Calculated properties

Within r2SCAN-D4 on a saddle from the learned potential OrbMol-v2, the gas-phase silylation CoCp(CO)2 + SiH4 → Co(SiH3)(CO)2 + CpH (remark: not checked against measurements; DFT didn't confirm this saddle) is found to have a transition-state electronic energy relative to the separated reactants (singlet path) of 169.3 kJ/mol. the gas-phase ligand exchange Ru(dmpd)2 + AlH3 → RuH(dmpd) + AlH2(dmpd) (dmpd: 2,4-dimethylpentadienyl) was studied in r2SCAN-D4 on a saddle from the learned potential OrbMol-v2 (remark: not checked against measurements; DFT didn't confirm this saddle), where its transition-state electronic energy relative to the separated reactants (singlet path, step 2 of 2) equals -80.7 kJ/mol. the gas-phase ligand exchange Ni(CH2CHCH2)2 + Al(CH3)3 → Ni(CH2CHCH2)(CH3) + Al(CH2CHCH2)(CH3)2 was studied in r2SCAN-D4 on a saddle from the learned potential OrbMol-v2 (remark: not checked against measurements; DFT didn't confirm this saddle), where its transition-state electronic energy relative to the separated reactants (singlet path, step 1 of 2) equals -26.6 kJ/mol. the gas-phase insertion NiCl2 + SiH2 → Ni(SiH2Cl)Cl was studied in PW6B95-D3(BJ) on a saddle from the learned potential OrbMol-v2 (remark: not checked against measurements; DFT didn't confirm this saddle), where its transition-state electronic energy relative to the separated reactants (singlet path) equals 49.0 kJ/mol. the gas-phase reaction between ScCl3 and SiCl3 yielding ScCl2 and SiCl4 by abstraction was studied in ωB97M-V on a saddle from the learned potential OrbMol-v2 (remark: not checked against measurements; DFT didn't confirm this saddle), where its transition-state electronic energy relative to the separated reactants (doublet path) equals -34.9 kJ/mol. Within PW6B95-D3(BJ) on a saddle from the learned potential OrbMol-v2, the gas-phase insertion pathway from AlF3 + SiCl2 to Al(SiCl2F)F2 (remark: not checked against measurements; DFT didn't confirm this saddle) is found to have a transition-state electronic energy relative to the separated reactants (singlet path, step 2 of 2) of -67.6 kJ/mol. the gas-phase insertion Ru(CH3)Cp(CO)2 + SiH2 → Ru(SiH2CH3)Cp(CO)2 was studied in ωB97M-V on a saddle from the learned potential OrbMol-v2 (remark: not checked against measurements; DFT didn't confirm this saddle), where its transition-state electronic energy relative to the separated reactants (singlet path) equals 45.7 kJ/mol. Within PW6B95-D3(BJ) on a saddle from the learned potential OrbMol-v2, the gas-phase ligand exchange WH2Cp2 + AlH3 → WH3Cp + AlH2Cp (remark: not checked against measurements; DFT didn't confirm this saddle; strong spin-orbit coupling is left out) is found to have a transition-state electronic energy relative to the separated reactants (singlet path, step 2 of 2) of 28.2 kJ/mol. the metathesis reaction MoO2I2 + BH3 → MoH(O)2I + BH2I in the gas phase was studied in r2SCAN-D4 on a saddle from the learned potential OrbMol-v2 (remark: not checked against measurements; DFT didn't confirm this saddle), where its transition-state electronic energy relative to the separated reactants (singlet path, step 2 of 2) equals -25.6 kJ/mol. Within r2SCAN-D4 on a saddle from the learned potential OrbMol-v2, the homogeneous gas reaction WO2Cl2 + NH3 → W(NH2O)(OH)Cl2 (addition route) (remark: not checked against measurements; DFT didn't confirm this saddle; strong spin-orbit coupling is left out) is found to have a transition-state electronic energy relative to the separated reactants (singlet path, step 1 of 2) of 404.8 kJ/mol. the protolytic elimination of H2 from IrH(CO)4 + HCl to form IrCl(CO)4 in the gas phase was studied in PBE0-D3(BJ) on a saddle from the learned potential OrbMol-v2 (remark: not checked against measurements; DFT didn't confirm this saddle), where its transition-state electronic energy relative to the separated reactants (singlet path) equals 157.1 kJ/mol. the gas-phase silylation Rh(cod)Cp + SiH4 → Rh(SiH3)(cod) + CpH (cod: 1,5-cyclooctadiene) was studied in PW6B95-D3(BJ) on a saddle from the learned potential OrbMol-v2 (remark: not checked against measurements; DFT didn't confirm this saddle), where its transition-state electronic energy relative to the separated reactants (singlet path, step 1 of 2) equals 70.0 kJ/mol. Within PBE0-D3(BJ) on a saddle from the learned potential OrbMol-v2, the oxidative addition step Rh(acac)(CO) (g) + HCl (g) → RhH(acac)Cl(CO) (g) (acac: acetylacetonate) (remark: not checked against measurements; DFT didn't confirm this saddle) is found to have a transition-state electronic energy relative to the separated reactants (singlet path, step 2 of 2) of -85.9 kJ/mol. Within r2SCAN-D4 on a saddle from the learned potential OrbMol-v2, gas-phase abstraction from PtF6 by atomic hydrogen to form PtF5 and HF (remark: not checked against measurements; DFT didn't confirm this saddle; strong spin-orbit coupling is left out) is found to have a transition-state electronic energy relative to the separated reactants (doublet path) of -18.1 kJ/mol. the gas-phase silylation Cu(Me-amd) + Si2H6 → Cu(SiH3) + SiH3N(C(CH3)(NCH3))(CH3) (Me-amd: N,N'-dimethylacetamidinate) was studied in ωB97M-V on a saddle from the learned potential OrbMol-v2 (remark: not checked against measurements; DFT didn't confirm this saddle), where its transition-state electronic energy relative to the separated reactants (singlet path) equals -62.7 kJ/mol. Within PW6B95-D3(BJ) on a saddle from the learned potential OrbMol-v2, the metathesis reaction Rh(CH2CHCH2)3 + AlH3 → RhH(CH2CHCH2)2 + AlH2(CH2CHCH2) in the gas phase (remark: not checked against measurements; DFT didn't confirm this saddle) is found to have a transition-state electronic energy relative to the separated reactants (singlet path, step 2 of 2) of -56.8 kJ/mol. Within PW6B95-D3(BJ) on a saddle from the learned potential OrbMol-v2, the homogeneous gas reaction MoO2F2 + CH3OH → Mo(OHCH2O)(OH)F2 (addition route) (remark: not checked against measurements; DFT didn't confirm this saddle) is found to have a transition-state electronic energy relative to the separated reactants (singlet path) of 264.4 kJ/mol. the gas-phase insertion pathway from TiBr4 + SiF2 to Ti(SiBrF2)Br3 was studied in PBE0-D3(BJ) on a saddle from the learned potential OrbMol-v2 (remark: not checked against measurements; DFT didn't confirm this saddle), where its transition-state electronic energy relative to the separated reactants (singlet path, step 1 of 2) equals -17.3 kJ/mol and its transition-state electronic energy relative to the separated reactants (singlet path, step 2 of 2) equals -60.8 kJ/mol. Within PW6B95-D3(BJ) on a saddle from the learned potential OrbMol-v2, the homogeneous gas reaction RuO4 + NH3 → RuO3(NH2)(OH) (addition route) (remark: not checked against measurements; DFT didn't confirm this saddle) is found to have a transition-state electronic energy relative to the separated reactants (singlet path) of 139.3 kJ/mol. Ru(C6H6) + SiH4 → RuH(C6H6)(SiH3) (gas phase, oxidative addition) was studied in r2SCAN-D4 on a saddle from the learned potential OrbMol-v2 (remark: not checked against measurements; DFT didn't confirm this saddle), where its transition-state electronic energy relative to the separated reactants (singlet path) equals 31.7 kJ/mol. the gas-phase ligand exchange NbI5 + Al(CH3)3 → Nb(CH3)I4 + Al(CH3)2I was studied in PBE0-D3(BJ) on a saddle from the learned potential OrbMol-v2 (remark: not checked against measurements; DFT didn't confirm this saddle), where its transition-state electronic energy relative to the separated reactants (singlet path, step 1 of 2) equals -45.2 kJ/mol. the gas-phase insertion pathway from Al(CH3)2Cl + SiF2 to Al(SiF2CH3)(CH3)Cl was studied in ωB97M-V on a saddle from the learned potential OrbMol-v2 (remark: not checked against measurements; DFT didn't confirm this saddle), where its transition-state electronic energy relative to the separated reactants (singlet path) equals -18.5 kJ/mol. the gas-phase oxidative addition RhCp + H2 → RhH2Cp was studied in PW6B95-D3(BJ) on a saddle from the learned potential OrbMol-v2 (remark: not checked against measurements; DFT didn't confirm this saddle), where its transition-state electronic energy relative to the separated reactants (triplet path, step 1 of 2) equals -4.6 kJ/mol and its transition-state electronic energy relative to the separated reactants (triplet path, step 2 of 2) equals -41.2 kJ/mol. the gas-phase oxidative addition Pt(CH3)2 + HCl → PtH(CH3)2Cl was studied in ωB97M-V on a saddle from the learned potential OrbMol-v2 (remark: not checked against measurements; DFT didn't confirm this saddle), where its transition-state electronic energy relative to the separated reactants (singlet path, step 2 of 2) equals -37.1 kJ/mol. Within PBE0-D3(BJ) on a saddle from the learned potential OrbMol-v2, the reaction IrCl(CO)3(g) + Si2H6(g) → Ir(SiH3)(CO)3(g) + SiH3Cl(g) (remark: not checked against measurements; DFT didn't confirm this saddle) is found to have a transition-state electronic energy relative to the separated reactants (singlet path) of 38.2 kJ/mol. the gas-phase addition MoOCl4 + SiH4 → MoH(SiH3O)Cl4 was studied in ωB97M-V on a saddle from the learned potential OrbMol-v2 (remark: not checked against measurements; DFT didn't confirm this saddle), where its transition-state electronic energy relative to the separated reactants (singlet path) equals 113.8 kJ/mol. Within PBE0-D3(BJ) on a saddle from the learned potential OrbMol-v2, the gas-phase oxidative addition MoCp(CO)(NO) + H2 → MoH2Cp(CO)(NO) (remark: not checked against measurements; DFT didn't confirm this saddle) is found to have a transition-state electronic energy relative to the separated reactants (singlet path, step 1 of 2) of -2.9 kJ/mol and a transition-state electronic energy relative to the separated reactants (singlet path, step 2 of 2) of -115.4 kJ/mol. Within r2SCAN-D4 on a saddle from the learned potential OrbMol-v2, the gas-phase protolysis CoCp2 + HCl → CoCpCl + CpH (remark: not checked against measurements; DFT didn't confirm this saddle) is found to have a transition-state electronic energy relative to the separated reactants (quartet path) of 61.0 kJ/mol. Within r2SCAN-D4 on a saddle from the learned potential OrbMol-v2, the gas-phase reaction Si(CH3)3(N(CH3)2) + HOSiH2OSiH2OH → Si(CH3)3(OSiH2OSiH2OH) + HN(CH3)2 (path: proton relay through the neighboring OH; second reactant: a molecular model of a pair of neighbouring silanols; surface modeled: silica) (remark: not checked against measurements; DFT didn't confirm this saddle; the direct proton transfer may be lower) is found to have a transition-state electronic energy relative to the separated reactants (singlet path) of 9.1 kJ/mol. Within r2SCAN-D4 on a saddle from the learned potential OrbMol-v2, the gas-phase ligand exchange Ir(acac)(CO)2 + AlI3 → IrI(CO)2 + Al(acac)I2 (acac: acetylacetonate) (remark: not checked against measurements; DFT didn't confirm this saddle) is found to have a transition-state electronic energy relative to the separated reactants (singlet path, step 2 of 2) of -114.8 kJ/mol. Within PBE0-D3(BJ) on a saddle from the learned potential OrbMol-v2, the gas-phase reaction HfI4 + SiH3OSiOSiH3 → Hf(SiI(OSiH3)2)I3 (second reactant: a molecular model of a twofold Si, which is a silylene; surface modeled: silica) (remark: not checked against measurements; DFT didn't confirm this saddle) is found to have a transition-state electronic energy relative to the separated reactants (singlet path) of -96.1 kJ/mol. the gas-phase insertion pathway from In(CH3)3 + SiCl2 to In(SiCl2CH3)(CH3)2 was studied in PW6B95-D3(BJ) on a saddle from the learned potential OrbMol-v2 (remark: not checked against measurements; DFT didn't confirm this saddle), where its transition-state electronic energy relative to the separated reactants (singlet path) equals -23.9 kJ/mol.